Simulation summary

Q: What does r2SCAN with HSE06 band edges give for H-terminated diamond(111) with a rhodium dioxide overlayer (remark: this method failed its lab check)?
A: The electron barrier is 4.76 eV and the hole barrier is 0.53 eV.

Q: What does DFT (r2SCAN) give for amorphous CaHfO3 on 4H-SiC (remark: a learned potential made the glass)?
A: The insulator density is 5.965 g/cm³ and the insulator's optical permittivity is 3.475.

Task: estimate the r2SCAN with HSE06 band edges result for zinc oxide (10$\bar{1}$0) with a ScPt overlayer (remark: this method failed its lab check).
Answer: electron barrier -0.31 eV and hole barrier 2.81 eV

Q: What does r2SCAN+rVV10 with HSE06 band edges give for Pt$_2$Ge(10$\bar{1}$0)/barium hexafluoronickelate(IV) (10$\bar{1}$0) (remark: this method failed a lab check: a barrier's change between two metals on one substrate)?
A: The electron barrier is 0.49 eV and the hole barrier is 3.49 eV.